Fe2S3O12 (R-3), (0001) slab, outermost layer Fe, subsurface 3 O
functional: r2SCAN+U
change in distance of the outermost Fe atoms from the slab midplane on relaxation: -0.85 Å

ZrLa2N2Se2 (I4/mmm), point defect V(Se)×, in the selenium-rich limit
functional: DFT (r2SCAN)
remark: Another defect let the crystal relax to a form that is 4 meV per atom lower, so the crystal is unstable at 0 K
defect formation enthalpy ΔHf: 3.82 eV

Ba3Zr2O7 (I4/mmm)
functional: r2SCAN with HSE06 band edges
p-type pinning energy E_pin(p) − E_VBM: 0.99 eV
n-type doping limit below the CBM: -0.44 eV

Al4SnO7 (Pmn21), interstitial Al
functional: r2SCAN with HSE06 band edges
remark: further charges may be stable
free-to-bound emission linewidth at 300 K (hole capture in charge state +1): 0.64 eV

W2CuYbO8 (P2/c), (011) slab, outermost layer O (out of CuO), subsurface a half layer of O, Cu (out of CuO) and W
functional: DFT (r2SCAN)
directionally averaged tensile surface stress: 0.5 N/m

NpOAt (P4/nmm)
functional: r2SCAN+rVV10
abs(m_spin) on Np (SOC): 3.20 μ_B

beta-Bi2O3, point defect V(O), on the 8e position, fractional coordinates 0.18, 0.21, 0.55
functional: r2SCAN with HSE06 band edges
remark: further charges may be stable
transition level ε(2+/0) measured from the VBM: 2.56 eV
transition level ε(2+/0) measured down from the CBM: 0.11 eV

Mo2ZnO4 (Fd-3m), (111) slab, outermost layer a half layer of Mo, subsurface Zn
functional: r2SCAN+U
occupied surface-state energy referenced to the valence band top: 0.17 eV
depth of empty surface states below the conduction band minimum: 1.58 eV
directionally averaged tensile surface stress: -0.9 N/m

SnPtY2 (P21/m), (001) slab, outermost layer Y, subsurface Sn
functional: DFT (r2SCAN)
directionally averaged tensile surface stress: 1.1 N/m

InCo2Pr (Pmma), (100) slab, outermost layer PrCoIn, subsurface Co
functional: DFT (r2SCAN)
work function φ: 3.39 eV

AgIn5Te8 (P-42m), (101) surface, ending in 2 Te over 2 In
functional: r2SCAN+rVV10
occupied surface-state energy referenced to the valence band top: 0.12 eV
directionally averaged tensile surface stress: 0.2 N/m

GaFe5 (Cmmm), (110) slab, outermost layer Ga, subsurface Fe
functional: DFT (r2SCAN)
work function φ: 4.52 eV